Calculated properties

| compound | symmetry | system | theory | remark | result |
|---|---|---|---|---|---|
| tetragonal Mo₂Co | I4/mcm | under uniaxial strain of -2.25% in the [110] direction | BLYP | - | electronic DOS in a window of about ±0.2 eV centered on the Fermi energy 1.125 states/eV per atom |
| tetragonal Ti₂IrRh₅ | I4/mmm | - | LAK | - | electronic DOS in a window of about ±0.2 eV centered on the Fermi energy 0.827 states/eV per atom |
| monoclinic Sc₄AsSe₄ | C2/m | - | DFT-r2SCAN | - | electronic DOS in a window of about ±0.2 eV centered on the Fermi energy 0.276 states/eV per atom; GH 45.76 GPa; Young's modulus E in the Hill approximation 110.9 GPa; Poisson's ratio (Hill) 0.212; speed of sound (longitudinal, polycrystalline) 5.167 km/s; shear sound speed (polycrystalline) 3.124 km/s |
| rhombohedral In₅NAs₃Sb | R3m | - | DFT-HSE06 | - | electronic DOS in a window of about ±0.2 eV centered on the Fermi energy 0.070 states/eV per atom |
| hexagonal Sr₃Pt | P6₃22 | - | DFT-r2SCAN | doubtful: the average over energy may be far from the value at the Fermi level itself, and can even change the other way | electronic DOS in a window of about ±0.2 eV centered on the Fermi energy 0.568 states/eV per atom |
| tetragonal La₃Au₂ | P4/mbm | - | OFR2 | - | electronic DOS in a window of about ±0.2 eV centered on the Fermi energy 1.108 states/eV per atom; energy relative to the I4/mmm phase -36.65 meV per atom |
| orthorhombic WRh₂Co | Ama2 | - | HSE12 | - | electronic DOS in a window of about ±0.2 eV centered on the Fermi energy 0.337 states/eV per atom; degree of spin polarisation around EF 13.66 %; largest on-site spin moment 2.196 Bohr magnetons |
| hexagonal TiCrAs | P6̄2m | - | MS-B86bl | - | electronic DOS in a window of about ±0.2 eV centered on the Fermi energy 0.616 states/eV per atom |
| rhombohedral CdAg₄As₂ | R3̄m | - | DFT (LDA) | - | electronic DOS in a window of about ±0.2 eV centered on the Fermi energy 0.206 states/eV per atom |
| monoclinic RhCo₆ | C2/m | (001) plane strained biaxially by +1% | DFT-r2SCAN | - | electronic DOS in a window of about ±0.2 eV centered on the Fermi energy 0.760 states/eV per atom; degree of spin polarisation around EF -60.21 %; largest on-site spin moment 1.965 Bohr magnetons; energy relative to the unstrained structure 2.611 meV per atom; average of the two in-plane principal stresses (tension taken as positive) 3.879 GPa |
| monoclinic Zr₂Ti₂Ge₃ | C2/m | - | BLYP | - | electronic DOS in a window of about ±0.2 eV centered on the Fermi energy 0.669 states/eV per atom |
| Fe6InGe | P4/mmm | on the lattice of Fe6AlGe | DFT-r2SCAN | - | electronic DOS in a window of about ±0.2 eV centered on the Fermi energy 0.422 states/eV per atom; degree of spin polarisation around EF 4.83 %; largest on-site spin moment 2.632 Bohr magnetons |
| rhombohedral Hf₂NiAl₃ | R3̄m | - | DFT (LDA) | - | electronic DOS in a window of about ±0.2 eV centered on the Fermi energy 0.894 states/eV per atom; GH 96.16 GPa; Young's modulus E in the Hill approximation 238.4 GPa; stiffness matrix element C11 283.2 GPa; stiffness matrix element C12 76.86 GPa; stiffness matrix element C13 91.31 GPa |
| tetragonal Hf₅RhRu₄ | P4/mmm | (001) plane strained biaxially by +2% | DFT-PBEsol | doubtful | electronic DOS in a window of about ±0.2 eV centered on the Fermi energy 0.401 states/eV per atom |
| IrRh2Fe3Cu2 | Fmmm | - | DFT-r2SCAN | - | electronic DOS in a window of about ±0.2 eV centered on the Fermi energy 0.567 states/eV per atom; degree of spin polarisation around EF -8.33 %; largest on-site spin moment 3.136 Bohr magnetons |
| hexagonal CaIrO₃ (calcium iridate) | P6₃22 | - | DFT-PBEsol | - | electronic DOS in a window of about ±0.2 eV centered on the Fermi energy 0.548 states/eV per atom |
| tetragonal Y₂RuZnC | P4/mmm | (100) plane strained biaxially by +2% | AM05 | - | electronic DOS in a window of about ±0.2 eV centered on the Fermi energy 0.327 states/eV per atom |
| cubic ZrPt₇ | Fm3̄m | under uniaxial strain of +3% in the [111] direction | DFT-HSE06 | - | electronic DOS in a window of about ±0.2 eV centered on the Fermi energy 0.715 states/eV per atom |
| tetragonal Ti₃Mo₅ | P4/mmm | (110) plane strained biaxially by +2.4% | DFT-HSE06 | - | electronic DOS in a window of about ±0.2 eV centered on the Fermi energy 0.852 states/eV per atom; average of the two in-plane principal stresses (tension taken as positive) 4.830 GPa |
| orthorhombic CoNiAl₂ | Pmma | - | MN15-L | - | electronic DOS in a window of about ±0.2 eV centered on the Fermi energy 0.515 states/eV per atom |
| trigonal FeCoSi | P3m1 | (112̄0) plane strained biaxially by +2% | DFT-r2SCAN | - | electronic DOS in a window of about ±0.2 eV centered on the Fermi energy 0.254 states/eV per atom; degree of spin polarisation around EF 82.16 %; largest on-site spin moment 2.869 Bohr magnetons |
| α-Sr₂VO₄ | - | (001) plane strained biaxially by +1.5% | DFT-r2SCAN | - | electronic DOS in a window of about ±0.2 eV centered on the Fermi energy 0.367 states/eV per atom; degree of spin polarisation around EF 99.27 %; largest on-site spin moment 0.999 Bohr magnetons; energy relative to the unstrained structure 4.271 meV per atom; average of the two in-plane principal stresses (tension taken as positive) 3.317 GPa |
| L10 VRh | - | - | DFT (LDA) | - | electronic DOS in a window of about ±0.2 eV centered on the Fermi energy 1.062 states/eV per atom; Fermi-surface average of vF 4.555 10⁵ m/s |
| TiNbSn2As2 | P4mm | - | AM05 | - | electronic DOS in a window of about ±0.2 eV centered on the Fermi energy 0.333 states/eV per atom |